Calculated properties

1. Lu2Ge2O7 (C2/m), (110) surface, 5.4 Å film: MACE-MPA-0+D3(BJ) (machine-learned potential) surface energy 1.31 J/m2
2. L12 TiAl3 (Pm-3m), (111) surface, 4.6 Å film: PET-OMAD-S (machine-learned potential) surface energy 1.37 J/m2
3. CsKZn2As2 (P-3m1), (11-20) surface, 4.2 Å film: DFT-r2SCAN surface energy 0.38 J/m2
4. Al5As2Sb3 (R3m), (11-20) surface, 8.4 Å film: DFT-r2SCAN surface energy 0.63 J/m2
5. IrAl3 (P42/mnm), (100) surface, 13.1 Å film: DFT-r2SCAN surface energy 2.02 J/m2
6. orthorhombic CNbV2(010) (Cmcm), 8.8 Å film: r2SCAN+D3(BJ)-ATM surface energy 3.34 J/m2
7. orthorhombic Lu2Pt(001) (Pnma), 12.7 Å film: N12 (remark: doubtful: it includes the strain energy of another functional's geometry) surface energy 1.27 J/m2
8. monoclinic ordered Sn0.4Si0.2Ge0.4(110) (C2/m), 9.7 Å film: DFT-r2SCAN surface energy 0.54 J/m2